Calculated properties

Task: estimate the SevenNet-l3i5 (machine-learned potential) result for Hf2MnRh (P4/mmm).
Answer: Hill-averaged shear modulus GH 17.29 GPa, E_VRH 49.97 GPa, C11 188.2 GPa, C12 140.7 GPa, C13 129.6 GPa and C33 186.7 GPa

Task: estimate the SevenNet-l3i5 (machine-learned potential) result for dolomite-type SrMgC2O6 (-2% (0001) biaxial strain).
Answer: V/N 11.7 Å³/atom

Task: estimate the PET-OMat-S (machine-learned potential) result for InGeGaTe3 (I4mm) (+1% (100) biaxial strain).
Answer: energy relative to the unstrained structure 0.912 meV per atom and mean in-plane normal stress in the tension-positive convention 0.516 GPa

Q: What does mBEEF give for Ni4BP (P4/mmm)?
A: The DOS within ~0.2 eV of EF is 0.452 states/eV per atom.

Task: estimate the r²SCAN result for GaN (R3m) (biaxially strained by +1.6% in the (0001) plane, cell otherwise fixed).
Answer: average nearest-neighbour interatomic distance 1.961 angstrom, shortest center-to-vertex distance in the Ga coordination polyhedron 1.960 angstrom and d_max from Ga to its first coordination shell 1.972 angstrom

Task: estimate the HSE06+BSE result for BeGaAlSe4 (I-4) (-0.8% (001) biaxial strain).
Answer: n(589 nm) with excitonic effects 2.804

Q: What does HSE06 give for Gd4O4SeS (C2/m)?
A: The formation enthalpy is -3.23 eV per atom.

Task: estimate the mBEEF result for Cs2SrCdCl6 (Fm-3m) (-1.6% (110) biaxial strain).
Answer: computed minimum direct energy gap 5.059 eV

Task: estimate the optB86b-vdW result for Sc4PdNi2Cu (R-3m) (remark: doubtful: it includes the strain energy of another functional's geometry).
Answer: formation enthalpy -0.56 eV per atom

Task: estimate the r²SCAN result for A15 V3Sn.
Answer: formation enthalpy -0.11 eV per atom
As measured, it has a formation enthalpy of -66.9 kJ/mol (cubic, 298 K).

Task: estimate the r²SCAN result for ZnPbAsSb (Cc) (at the lattice parameters of ZnSnAsSb).
Answer: average nearest-neighbour interatomic distance 2.535 angstrom and mean bond length between the Pb site and its 4 nearest neighbours 2.784 angstrom

Task: estimate the BEEF-vdW result for PdAu (R-3m).
Answer: DOS within ~0.4 eV of EF 0.835 states/eV per atom